| formula | space group | functional | film's extinction coefficient k at 248 nm | film's refractive index n at 248 nm |
|---|---|---|---|---|
| strontium iron tantalum oxide Sr₂FeTaO₆ | P2₁/c | r2SCAN with the gap of HSE06, with independent particles | 0.48 | 2.74 |
| Ba2ScIrO6 | Fm-3m | r2SCAN, with independent particles | 0.58 | 2.56 |